Calculated properties

RuZr5 (P4/mmm, tetragonal) by DFT-HSE06 => electronic density of states near the Fermi level (within about 0.4 eV) 0.859 states/eV per atom
SrHOBr (P6_3mc, hexagonal), substitutional N on the O site, 1 in 8 by DFT-PBEsol (remark: doubtful: differences from other cells or methods may come from unequal k-meshes, smearings or other settings) => maximum local spin moment 0.278 Bohr magnetons
CdZnMg2SSe3 (Cm, monoclinic) by WC => electron band mass 0.14 m₀
MgCd2ZnSe4 (P3m1), (11-20) surface, 8.4 Å film by HISS => electron affinity 3.7 eV
CoTeBr (R3m, rhombohedral) by rVV10 => atomic volume 24 Å3/atom
ZrSeTe (Cm, monoclinic), nanosheet, 1 layer by r2SCAN+D3(BJ) => energy of cleavage 0.3 J/m^2
CuHfSc (110) surface (I4mm, tetragonal), 8.9 Å film by DFT-HSE06 => electronic density of states near the Fermi level (within about 0.2 eV) 0.689 states/eV per atom
wolframite-type MoMgO4, substitutional Fe on the Mo site, 1 in 4 by DFT-r2SCAN (remark: doubtful) => average nearest-neighbor distance at the 4-coordinate dopant site 1.774 Å
BaSrAgSb (F-43m), neutral Sr-on-Sb antisite, 32-atom cell, from the pure elements by PBEsol+D3(BJ) (remark: doubtful: it includes the strain energy of another functional's geometry) => formation energy E_f 3.2 eV
Ru5Nb2Ti3 (110) surface (P4/mmm, tetragonal), 4.3 Å film by SOGGA (remark: doubtful: it includes the strain energy of another functional's geometry) => E_surf 2.6 J/m^2
ZrHfSe4 (P2/m, monoclinic) by rev-vdW-DF2 => G_Hill 16.02 GPa, VRH-averaged elastic modulus E 41.30 GPa, ZrSe2–HfSe2 mixing energy (R-3m endmembers as reference) 0.589 meV atom⁻¹, Poisson's ratio ν_H in the Hill approximation 0.289
Pt2ScLaGe2 (10-10) surface (P-3m1, trigonal), 7.6 Å film by vdW-DF-C09 => work function 4.5 eV
Hg3SnSe4 (I-42m, tetragonal), substitutional Cu on the Sn site, 1 in 4 by DFT-HSE06 => energy of substitution -0.6 eV
Pt3Sn2S3Se7 (P3m1, trigonal) by r2SCAN+rVV10 => lattice constant a 3.714 Å, lattice parameter c 27.85 Å
Zn3LaSi (100) surface (I4mm, tetragonal), 4.2 Å film by r2SCAN+SOC (remark: doubtful: it includes the strain energy of another functional's geometry) => E_surf 1.3 J/m^2
Al6Ga2Fe (P-62m, hexagonal) by SevenNet-l3i5 (machine-learned potential) => E_form -0.2 eV/atom
SnCu4Au4 (001) surface (I4/m, tetragonal), 6.5 Å film by DFT-PBEsol => work function 4.8 eV
Al2WTi3C2 (P3m1, trigonal), neutral antisite Al on the C sublattice (next to 6 Ti), 32-atom cell, from the pure elements by DFT-r2SCAN => formation energy E_f 6.7 eV
GaCuPdHf (110) surface (F-43m, cubic), 6.6 Å film by DFT (LDA) => electronic density of states near the Fermi level (within about 0.2 eV) 0.629 states/eV per atom
Y3GeTe2 (Immm, orthorhombic) by PET-OMat-S (machine-learned potential) (remark: without LO-TO splitting) => highest optical phonon frequency at Γ 198 1/cm
Cu2CaAs2 (P4/nmm, tetragonal) by DFT-PBEsol => B_0 91 GPa
Al2CuNiPt2Ti2 (P-4m2, tetragonal), substitutional Zn on the Cu site, 1 in 4 by DFT-HSE06 => electronic density of states near the Fermi level (within about 0.4 eV) 0.376 states/eV per atom
ZnAg2Sr (11-20) surface (R3m, rhombohedral), 4.5 Å film by DFT-PBEsol => work function 3.6 eV
Al6AgNiTi4 (Imm2, orthorhombic), neutral interstitial O, 24-atom cell by DFT-r2SCAN => maximum host-atom displacement 0.306 Å